Simulation summary

[PBEsol ΔSCF on r2SCAN+rVV10 geometries] amorphous InGaZnO4 surface with OH at an areal density of 6.9 nm⁻², Ga atom (in C2H5Ga; bonded to C, and to 3 O of the surface) of the adsorbed product of the step O-H* + O-GaEt2* → (O)2GaEt* + C2H6 (earlier: GaEt3 binds at O-H and loses Et as C2H6), coverage 0.86 per nm² (remark: its lab check passed, but had no case like this; one small patch, and a learned potential made the glass; the surface is metastable, as it has a lower form; the product may have lower forms): Ga 2p3/2 chemical shift referenced to the substrate's own Ga 2p3/2 line = 0.45 eV
[HSE06 ΔSCF on r2SCAN+rVV10 geometries] clean GaAs(110), surface Ga atom (bonded to 3 As, and to Cl and Zr of the adsorbate; 0.6 Å below the adsorbate-free surface's top heavy atom) beside intact adsorbed ZrCl4, coverage 0.74 per nm² (remark: its lab check passed, but had no case like this): Ga 2p3/2 chemical shift referenced to the substrate's own Ga 2p3/2 line = 0.29 eV